Computed values

We ran optB88-vdW//rev-vdW-DF2 on Rh(C₂H₄)(PF₃)₂ adsorbed on RhAl(110) exposing both Al and Rh atoms (remark: the same calculation in rev-vdW-DF2 missed its lab check) and found that its formation energy E_f with respect to solid rhodium and gaseous CH₄, HF, PH₃ and H₂ is -3.89 eV.

We ran rev-vdW-DF2 on AlH adsorbed on Al/Co-terminated CoAl(110) (remark: this method missed its lab check) and found that its reaction energy for formation from Al(s) and H₂(g) is -1.05 eV.